Simulation summary

[PBEsol] Cl_1 on W(211): shortest adatom–W bond length at the global-minimum site = 2.44 Å, h_ad at the global-minimum site (zero at the clean surface's outermost atom) = 2.07 Å, net atomic charge from Bader analysis at the most stable site = -0.58 e, abs(μ_spin) on the adatom (Hirshfeld, lowest site) = 0.00 μ_B